DFT results

With DFT (PBEsol), we obtain for cubic MnNi₂P in Fm3̄m (remark: without LO-TO splitting) a top zone-centre optical mode of 254 cm^-1.

Calculations on tetragonal Na₅AsF₂ in P4/mmm (at p = 12 GPa) with PBE+D3(BJ) yield a lattice parameter a of 4.251 angstrom, a length of lattice vector c of 6.661 angstrom, a theoretical density of 3.144 g/cc, a ⟨d_NN⟩ of 2.227 angstrom and an average nearest-neighbor distance at the 12-coordinate As site of 2.882 angstrom.